{"formula": "InNiLi2", "sg": "F-43m", "xc": "GGA-PBEsol", "electronic DOS in a window of about ±0.2 eV centered on the Fermi energy [states/eV per atom]": 0.462, "avg. Fermi velocity vF [10⁵ m/s]": 6.813}
{"formula": "Ta2Se", "sg": "P4/nmm", "case": "iron-on-tantalum substitution (FeTa) (14-fold site), 1 in 16", "xc": "HSE06+D3(BJ)", "substitution energy E_sub [eV]": 1.3}
{"formula": "YbB6(110) surface", "sg": "Pm-3m", "case": "8.7 Å film", "xc": "GGA-PBEsol", "surface formation energy [J m-2]": 3.3}
{"formula": "Nb5Ta6(001) surface", "sg": "C2/m", "case": "6.2 Å film", "xc": "GGA-PBEsol", "electronic DOS in a window of about ±0.2 eV centered on the Fermi energy [states/eV per atom]": 1.071}
{"formula": "LaRhSi2", "sg": "Cmcm", "case": "(001) surface, 8.4 Å film", "xc": "HSE12s+SOC", "remark": "doubtful: it includes the strain energy of another functional's geometry", "surface formation energy [J m-2]": 1.3}
{"formula": "Ge2N2O", "sg": "Cmc21", "case": "In substituting for Ge, 1 in 16", "xc": "r²SCAN+D3(BJ)", "net spin magnetization integrated over the cell [μ_B]": 1, "maximum site-projected spin moment [μ_B]": 0.239}
{"formula": "Ni3Sr2(10-10) surface", "sg": "P-3m1", "case": "10.5 Å film", "xc": "WC", "remark": "doubtful: the cells may be in different spin or electronic states, so their differences needn't come from the stated change", "workfunction [eV]": 1.9}
{"formula": "Ru4CuAl5", "sg": "P4/mmm", "case": "(110) surface, 8.5 Å film", "xc": "r²SCAN", "mean nearest-neighbour (NN) spacing [Å]": 2.533, "z_max − z_min of the slab's atomic positions [Å]": 6.573, "shortest interatomic distance [Å]": 2.466}